Calculated properties

When aqueous-phase Si–H bond scission in SiH3-H by water (aided by NH3) (3 additional explicit H₂O, etchant at 1 mol L⁻¹, associative reaction path) is calculated with ωB97M-V/C-PCM//B3LYP-D4 (remark: this method missed its lab check), the Gibbs free energy of association of the separated reactants into the reactant complex at 25 °C is 31.4 kJ mol⁻¹, the ΔG‡(TS1) vs. separated reactants (Si–O formation + H transfer, 25 °C) is 73.5 kJ mol⁻¹, the Gibbs free energy of the first intermediate (adduct) relative to the separated reactants at 25 °C is 67.9 kJ mol⁻¹, the relative Gibbs energy ΔG of INT2 (bond cleaved, incoming group bound to the central atom, 25 °C, separated reactants as zero) is 82.4 kJ mol⁻¹ and the G(product complex) − G(separated reactants) at 25 °C is -32.9 kJ mol⁻¹. When substitutional gold paired with substitutional sulfur in diamond cubic Si (Fd-3m, cubic) (charge 0, spin 1/2, about Cs symmetry, nucleus: Si with 4 Si at 2.36 to 2.37 Å, 3.8 Å from the atom with the most spin, mean of 2 alike) is calculated with DFT-HSE06, the net spin within the atom's Voronoi cell is 0.045 electrons, the PAW-sphere s spin population of the atom is 0.003 electrons, the integrated p spin density inside the atomic PAW sphere is 0.009 electrons and the d-projected spin magnetization within the atom's PAW sphere is 0.004 electrons. We ran PBEsol on HSE06 geometries on a tin dopant on a gallium site paired with a zinc antisite on the gallium site in InGaZnO4 (P2/m, monoclinic) (Ga and Zn ordered in rows, charge +1, spin 1/2, about C1 symmetry, nucleus: Sn with 5 O at 1.97 to 2.06 Å, part of the defect, 4.03 Å from the atom with the most spin) and found that its net spin within the atom's Voronoi cell is 0.000 electrons. We ran PBEsol on HSE06 geometries on an aluminum dopant on a hafnium site paired with a scandium dopant on a hafnium site in HfO2 (Pca2_1, orthorhombic) (charge -1, spin 1/2, about C1 symmetry, nucleus: O with 1 Al at 1.91 Å, 1 Hf at 2.29 Å and 1 Sc at 2.57 Å, with the most spin) (remark: this charge is never the stable one; the electron may be partly the host's own) and found that its ¹⁷O A_iso is -27.7 MHz, its ¹⁷O dipolar hyperfine coupling T (A∥ = a_iso + 2T) is -91.6 MHz, its oxygen-17 quadrupole coupling constant (QCC) is -9.12 MHz and its net spin within the atom's Voronoi cell is 0.608 electrons. We ran ωB97X-D3(BJ) on the activated complex through which Mo(CH2CHCH2)4 and Al(CH3)3 exchange ligands in the gas phase to form Mo(CH2CHCH2)3(CH3) and Al(CH2CHCH2)(CH3)2 (reaction path with spin multiplicity 1) and found that its distance between the Mo and C atoms of the bond being broken is 2.71 Å, its MBO of the breaking Mo–C bond is 0.57, its distance between the Al and C atoms of the bond being broken is 2.08 Å, its MBO of the breaking Al–C bond is 0.72, its length of the developing molybdenum–carbon bond is 2.44 Å and its Mayer bond order between the bond-forming Mo and C atoms is 0.61. When InGaZnO4 (R3m) with Pb on 11.1% of the Ga sites (1.4×10²¹ cm⁻³) (crystal with Ga and Zn in separate layers, periodic array of neutral dopants, at the undoped r2SCAN lattice, no spin-orbit coupling) is calculated with LAK on r²SCAN geometries (remark: not checked against measurements; its carriers are neither clearly free nor bound), the computed average position of the spin-majority impurity-derived gap band with respect to the valence band top is 1.40 eV, the computed energy of the in-gap impurity band bottom in the majority-spin channel with respect to the valence band edge is 0.98 eV, the computed upper edge of the majority-spin impurity band in the gap, measured from the valence band maximum is 1.50 eV, the occupied fraction of the impurity-derived majority-spin gap states is 96 %, the Pb contribution to the majority-spin impurity band in the band gap is 33 % and the weight of the majority-spin in-gap impurity band on the neighbors of Pb is 48 %. We ran DFT-r2SCAN on a free-standing 1.91 nm thick (10-10) film of Re (P63/mmc) (16 atomic layers, both faces Re-terminated and cut 0.80 Å above the next layer, 300 K, current along [1-210], by projection on atomic spheres) and found that its relative contribution of atomic layer 1 from the top to the ballistic conductance is 9.1 %, its relative contribution of atomic layer 2 from the top to the ballistic conductance is 6.4 %, its relative contribution of atomic layer 3 from the top to the ballistic conductance is 6.8 %, its relative contribution of atomic layer 4 from the top to the ballistic conductance is 5.1 %, its relative contribution of atomic layer 5 from the top to the ballistic conductance is 5.6 % and its relative contribution of atomic layer 6 from the top to the ballistic conductance is 5.5 %. We ran r²SCAN+rVV10 on one N atom on free-standing graphene with a divacancy whose 4 rim atoms each carry one H (in the landing configuration) (remark: an electronic state is unsure) and found that its separation from the middle plane of the host sheet is 0.61 Å, its N Bader charge is -0.79 e, its on-site magnetic moment of N within the PAW radius is 0.66 μ_B, its minimum N(guest)–C(sheet) distance is 1.47 Å, its maximum atomic displacement in the sheet is 1.49 Å and its total spin magnetic moment is 1 μ_B. We ran DFT-r2SCAN on a carbon dopant on an oxygen site paired with a gallium dopant on a zirconium site in monoclinic ZrO2 (charge +3, at a 3-fold site of O, C1 symmetry, atom: the defect's C, with 2 O and 1 Ga as neighbours) and found that its largest principal self-force constant with all other atoms frozen is 64.6 eV/Å², its on-site IFC (intermediate axis, other atoms fixed) is 60.7 eV/Å² and its self-force constant along the softest principal axis with the rest of the lattice frozen is 10.2 eV/Å². We ran r²SCAN+rVV10 on the etch step (*N)3SiF + HCl(g) → (*N)2SiClF + *NH (HCl breaking the Si-N back bond) on β-Si3N4(10-10) with 4.5 × 10¹⁴ NH2/cm² and 4.5 × 10¹⁴ NH/cm² (1.32 nm² slab model) and found that its ΔZPE (separated reactants → TS) is 0.12 eV and its ΔZPE of reaction, from isolated reactants to product is 0.14 eV. We ran HSE06//r²SCAN+rVV10 on the reaction H(g) → H(surface) on Ge(111), with one H on each top Ge atom, after adsorbing 1.6 H per nm² (1.25 nm² cell) (remark: r2SCAN+rVV10 missed its lab check on metals; a rebuilt layer, which a real surface needn't reach) and found that its mean energy change of the reaction on going from zero to this coverage is -1.87 eV. When a Cl atom (bonded to Ti of the surface) of the adsorbed product of the step TiCl4 → TiCl3* + Cl* on bare, unpassivated (100) TiN (surface coverage 0.86 nm⁻²) is calculated with PBEsol ΔSCF on r²SCAN+rVV10 geometries (remark: its lab check passed, but had no case like this; not fully relaxed in its magnetic state; the product may have lower forms), the EB(Cl 2p3/2) (EF = 0, calibrated to one experimental line) is 198.00 eV. When the reaction Ni(tmeda)Cl2* → NiCl2* + tmeda* on Ni/Si-terminated NiSi(111) precovered with 2.6 Si per nm² (1.54 nm² cell, tmeda: tetramethylethylenediamine) is calculated with harmonic transition-state theory on rev-vdW-DF2 (remark: this method missed its lab check on clean surfaces' barriers; an adsorbed state may be short-lived; the saddle has no imaginary mode on a rigid slab; the surface itself rearranges; DFT didn't follow the whole path; may be too fast, as any rise to the separated fragments isn't counted; further bonds break past the saddle), the log10 kf(200 °C) in s⁻¹ is 6.2, the log10 kf(300 °C) in s⁻¹ is 7.4 and the log10 kf(400 °C) in s⁻¹ is 8.3. When the second transition state in the aqueous cleavage of the Si-O bond of SiF2-O in the ring SiF2O(SiH2O)3 (a cluster model of SiO2) by H3PO4 (3 further explicit waters, etchant at 1 mol/L, associative path; at this point: H transfer) is calculated with ωB97M-V/SMD//B3LYP-D4 (remark: a structure keeps a stray imaginary mode), the Si-O Wiberg bond order (bond to the leaving group) is 0.45, the IAO partial charge of the central Si is 1.98 e and the q_IAO(leaving O) is -0.90 e. We ran HISS on V_O with 2 added H near the a-HfO2/a-SiO2 interface (a-SiO2 side of interface 1, d = 0.8 Å) (remark: one site in one model; a nearby site is lower; a lower state of another sort isn't counted; not checked against measurements) and found that its binding energy against dissociation into 2 free H atoms (positive = bound), with charge +2 conserved is 6.23 eV. When the aqueous-phase peracetic acid oxidation of the Si-Ge bond in a Si(OH)F2-GeH3 cluster representing SiGe (reactants plus 3 explicit H2O, etchant conc. 1 M, multistep oxidative route) is calculated with r²SCAN-D4/SMD//B3LYP-D4 (remark: this method missed its lab check; the change with temperature is unreliable; ωB97M-V's barriers for Ge and SiGe are far above those from measured etch rates), the base-10 logarithm of the per-bond Eyring rate in s⁻¹ at 80 °C and an etchant concentration of 1 mol L⁻¹ is 5.8. We ran transition-state theory with Eckart tunneling on PBE0-D3(BJ)//ωB97X-D3(BJ) (ωB97X-V for some structures) on the bimolecular gas-phase exchange WHF5 + BH3 → WH2F4 + BH2F (remark: not checked against measurements; overstated, as the saddle lies below the reactants) and found that its common logarithm of the high-pressure limiting rate coefficient in cm³ molecule⁻¹ s⁻¹ at 100 °C is -9.2, its common logarithm of the high-pressure limiting rate coefficient in cm³ molecule⁻¹ s⁻¹ at 200 °C is -9.2, its common logarithm of the high-pressure limiting rate coefficient in cm³ molecule⁻¹ s⁻¹ at 300 °C is -9.3 and its common logarithm of the high-pressure limiting rate coefficient in cm³ molecule⁻¹ s⁻¹ at 400 °C is -9.7. When CF2 adsorbed on α-quartz SiO2(10-10) with 7.6 vicinal silanols per nm² (molecular adsorption, coverage 0.76 nm⁻²) is calculated with rev-vdW-DF2//r²SCAN+rVV10 (remark: the same calculation in r2SCAN+rVV10 missed its lab check; at best metastable, as a reacted form is lower in r2SCAN+rVV10), the adsorption energy (negative if bound) is -0.41 eV. When gaseous Cr(CO)4(NCMe) (name: (acetonitrile)tetracarbonylchromium) is calculated with r²SCAN-D4//ωB97X-D3(BJ) (remark: not checked against measurements; the ion may have a lower form), the adiabatic electron affinity (anion optimises to a rearranged structure) is 1.59 eV. When a silicon dopant on an aluminum site paired with a titanium dopant on an aluminum site in w-AlN (charge 0, spin 1, about C1 symmetry, nucleus: Al with 4 N at 1.83 to 1.91 Å, 3.14 Å from the atom with the most spin) is calculated with DD-PBE0 on HSE06 geometries, the ²⁷Al CQ is -4.07 MHz and the net spin within the atom's Voronoi cell is 0.006 electrons. When the oxidative attack of HO2⁻ on the Si–Si bond of the SiH(SiH3)2–SiH3 cluster model of Si in water (reactants plus 4 explicit H2O, etchant conc. 1 M, multistep oxidative route) is calculated with LC-ωPBE-D3(BJ)/SMD//B3LYP-D4 (remark: this method missed its lab check), the Gibbs free energy barrier at 25 °C (largest rise from the reactants or any preceding minimum) is 80.7 kJ mol⁻¹ and the base-10 logarithm of the per-bond Eyring rate in s⁻¹ at 25 °C and an etchant concentration of 1 mol L⁻¹ is -1.3. We ran r²SCAN-D4//ωB97X-D3(BJ) on the gas-phase dissociative ionization e⁻ + RhCp(CO)(thf) → Rh(CO)(thf) + Cp⁺ + 2 e⁻ (thf: tetrahydrofuran) (remark: not checked against measurements) and found that its 0 K thermochemical limit for the reaction is 11.10 eV. When the transition state for F diffusion into Al-terminated NiAl(100) (4.5 at./nm² of adsorbed F (3 per simulation cell), path linking the weakest-bound atom's most stable surface and subsurface (to 2.15 Å depth) sites, others as surface spectators) is calculated with rev-vdW-DF2 (remark: the saddle leads to a state with another adatom moved), the height h of F above the top atoms of the bare surface is -0.96 Å, the shortest F–Al distance is 1.95 Å, the shortest F–Ni distance is 2.16 Å, the distance from F to its nearest F neighbor in the adlayer is 4.09 Å and the F Bader charge is -0.99 e. When an antimony dopant on a zinc site in zincite (ZnO) (N↑ − N↓ equivalent to 0 μB at q = +3 and 1 μB at q = +2, higher-lying local minimum at q = +3) is calculated with DFT-HSE06 (remark: one charge is never the lowest (negative U); such barriers missed their lab check, and real ones can be far lower), the classical barrier for hole capture at charge state +2 (configuration-coordinate diagram) is 0.02 eV.